DFT results

Crystal, Space group, System, Functional, Result
Sr23Hf4SnO32, Cmmm, gap: HSE06, the Bethe-Salpeter equation (on r²SCAN's bands), BSE binding energy of the lowest singlet exciton 0.763 eV; total oscillator strength f_tot of the first bright exciton 0.11 per nm³; lowest bright exciton oscillator strength for optimally polarised light 0.3 per nm³; energy of the lowest singlet exciton relative to the lowest triplet 979.9 meV
Na6ZnS4, P63mc, -, r²SCAN, r2SCAN electronic dielectric constant 3.62